Computed values

According to r2SCAN, a (010)-oriented surface of InMg2N4P in Pmn21 has an IP of 4.3 eV. At the r2SCAN level, a (110)-oriented surface of LiN3Si2 in Cmc21 shows an IP of 5.7 eV. According to r2SCAN, a (130)-oriented surface of Sr2BiVO6 (strontium bismuth vanadium oxide) in Cmc21 has an IP of 4.8 eV. At the r2SCAN level, a (010)-oriented surface of Li3RuO4 (lithium ruthenium oxide) in P2/c shows an IP of 5.2 eV. At the r2SCAN level, the (010) surface of LiNbN2 in Pnma shows an IP of 5.4 eV. At the r2SCAN level, a (112)-oriented surface of Mg2SSe in P-4m2 shows an IP of 6.5 eV. According to r2SCAN+rVV10, a (010)-oriented surface of SrPb2O3 (strontium lead oxide) in Pnma has an IP of 5.0 eV. According to r2SCAN+rVV10, a (010)-oriented surface of Cs2PdAs2 (cesium palladium arsenide) in Cmcm has an IP of 1.9 eV. At the r2SCAN level, a (11-20)-oriented surface of In4P4SZn in R3m shows an IP of 5.4 eV. According to r2SCAN+rVV10, a (310)-oriented surface of La2O6S in C2/c has an IP of 6.4 eV. At the r2SCAN level, the (210) surface of Pr2TiO5 in Pnma (remark: 4f levels left out) shows an IP of 6.2 eV. According to r2SCAN, a (01-12)-oriented surface of delafossite CuInO2 in R-3m has an IP of 4.9 eV.